compound & system & functional & remark & result \\
\hline
clean Si(001)-(2×1) whose top two atomic layers are Ge & neutral Bi atom on Si's site, slab model with a 2.36 nm² lateral cell & r2SCAN+rVV10 & includes a rearrangement of the surface; the reference's carrier lies at the surface, so it depends on that one's depth & mean host–Bi bond length for substitutional Bi in the third atomic layer under a dimer row 2.78 Å \\
hydrogen-covered germanium (110) surface & neutral Bi atom on Ge's site, slab model with a 1.36 nm² lateral cell & r2SCAN+rVV10 & - & mean bond distance from Bi in the top atomic layer to neighbouring host atoms 2.91 Å; avg. Bi-host bond length (Bi in atomic layer 2) 2.79 Å; bond length averaged over all bonds from a third-atomic-layer Bi atom to the host lattice 2.72 Å; mean length of the Bi atom's bonds to the host in the fourth atomic layer 2.71 Å; mean distance from bismuth in the sixth atomic layer to its bonded host neighbours 2.71 Å; mean bismuth–host bond length in the top atomic layer without the H on that site 2.72 Å \\